crystal; symmetry; system; functional; result
tetragonal YPtAg2; #139; neutral silver vacancy defect, 36-atom cell, chemical potentials of the pure elements; DFT (r2SCAN); formation enthalpy 0.75 eV
U2RhC2; I4/mmm; B substituting for C, 1 in 10; DFT (LDA); "electronic DOS in a window of about ±0.4 eV centered on the Fermi energy 1.780 states/eV per atom; degree of spin polarisation around EF 20.75 %; total magnetic moment per cell 4.828 μB; highest spin moment of any atom 0.401 μB"